Task: estimate the HSE06 hybrid DFT result for TiBr<sub>2</sub>Cl<sub>2</sub> (space group P2) (remark: doubtful: it includes the strain energy of another functional's geometry).
Answer: alloy formation enthalpy from the P2/c parent compounds TiCl<sub>4</sub> and TiBr<sub>4</sub> 1.788 meV per atom